Computed values

| Crystal | Space group | Case | Theory | Total energy per atom referenced to zero strain [meV per atom] | Mean biaxial stress (tension positive) [GPa] |
|---|---|---|---|---|---|
| Cu2CdSiS4 | Pmn21 | +1.5% biaxial strain in the (010) plane, other dimensions held | DFT (PBEsol) | 4.750 | 2.798 |
| In4GaN5 | I-4 | ε_biax = -1.2% in the (001) plane | r2SCAN+D4 | 2.153 | -2.006 |